[r²SCAN+SOC] Ag2MgTiSe4 in I-4: energy separation of the spin-split valence bands = 29 meV, spin splitting ΔCB = 0.00 meV
[r²SCAN+SOC] C5H4LiNO3S in #2: energy separation of the spin-split valence bands = 0.00 meV, valence-band spin-splitting coefficient α = 0.00 eV Å, spin splitting ΔCB = 0.00 meV, conduction band spin splitting parameter αc = 0.00 eV Å